Computed values

compound & space group & system & method & remark & nearest-neighbour distance d$_{NN}$ of Se (neighbour: Hf), charge -2 [Å] & Se dopant offset from the lattice site at q = -2 [Å] & nearest-neighbour distance d$_{NN}$ of Se (neighbour: Hf), charge -3 [Å] & Se dopant offset from the lattice site at q = -3 [Å] \\
\hline
HfO2 & P42/nmc & Se on O's site & DFT (r2SCAN) & this charge state isn't settled & 2.48 & 0.35 & 2.52 & 0.35 \\